Computed values

We ran r2SCAN on triclinic Li₃Nb₄O₁₂ (space group P1) and found that its density is 4.51 g/cm³, its energy above competing phases is 87 meV/atom and its cohesive energy is 6.06 eV/atom.
We ran r2SCAN+rVV10 on tetragonal Cd₅OS₄ (space group I-4m2) and found that its formation energy is -0.84 eV/atom.
We ran the RPA on a reaction (on r2SCAN's orbitals) on rhombohedral MgTiN₂ (space group R-3m) and found that its energy given off on taking up O2 by the RPA is 7.90 eV per molecule.
When rhombohedral BaSrNI (space group R-3m) is calculated with AFQMC on cohesion (against r2SCAN+rVV10), the correction by AFQMC to the cohesive energy is -0.20 eV per atom.
We ran r2SCAN+rVV10 on Tl2MnSiTe4 (space group I-42m) and found that its formation energy is -0.36 eV/atom.
When Ce3Al (space group P63/mmc) is calculated with r2SCAN, the density is 7.03 g/cm³, the energy above competing phases is 17 meV/atom, the cohesive energy is 4.09 eV/atom and the states at Fermi level is 1.79 per eV per atom. Experimentally, it has a density of 6.342 g/cm³ (hexagonal, X-ray density).
We ran r2SCAN on BaCaZn2Ge2 (space group P-3m1) (no spin) and found that its bulk modulus is 50 GPa.
We ran r2SCAN on cubic Mo₂Cr₂₁C₆ (space group Fm-3m) and found that its bulk modulus is 87 GPa.
When tetragonal Zn₄BeS₅ (space group I-4m2) is calculated with r2SCAN+rVV10, the magnetic moment is 0.00 μB/atom.
When tetragonal Ni₃Cu (space group I4/mmm) is calculated with r2SCAN, the magnetic moment is 0.48 μB/atom.
We ran r2SCAN+rVV10 on orthorhombic K₂LiInAs₂ (space group Cmce) and found that its density is 3.68 g/cm³, its energy above competing phases is -80 meV/atom and its cohesive energy is 2.76 eV/atom.
When rocksalt yttrium monotelluride is calculated with r2SCAN, the formation energy is -1.52 eV/atom.
We ran the RPA on the bulk modulus (on r2SCAN's orbitals) on orthorhombic ordered Sc₃.₅In₁.₅N (space group Cmmm) and found that its bulk modulus by the RPA is 103 GPa.
When tetragonal HoMn₂Al₂C (space group P4/mmm) is calculated with r2SCAN, the bulk modulus is 138 GPa.
When ZnAl2Te4 (space group I-4) is calculated with G0W0 with spin-orbit coupling, the theoretical band gap is 2.68 eV.
We ran r2SCAN on Ta2BC (space group Cmcm) and found that its magnetic moment is 0.00 μB/atom.
When orthorhombic Ni₅SiO₄(BO₃)₂ (space group Pnma) is calculated with r2SCAN+U, the formation energy is -1.96 eV/atom.
We ran r2SCAN on orthorhombic La₂Rh₂Au (space group Cmmm) and found that its bulk modulus is 79 GPa.
We ran r2SCAN on the (114) tetragonal tantalum arsenide surface (space group I4₁md) and found that its surface energy is 2.14 J/m2.
When the (110) cubic Dy₄MgCo surface (space group F-43m) (spin-restricted) is calculated with r2SCAN, the surface energy is 1.16 J/m2.
We ran r2SCAN on monoclinic B₈O (space group Cm) and found that its magnetic moment is 0.00 μB/atom.
When monoclinic ordered CuGaTe₁.₅Se₀.₅ (space group C2) is calculated with r2SCAN, the formation energy is -0.39 eV/atom.
We ran HSE06 on orthorhombic Ag₂HfS₃ (space group Cmce) and found that its theoretical least direct gap is 2.28 eV.
When NiAs-type barium oxide is calculated with r2SCAN+rVV10, the bulk modulus is 78 GPa. In the lab, BaO (6-coordinated, Fm-3m) shows a bulk modulus of 66.2 GPa.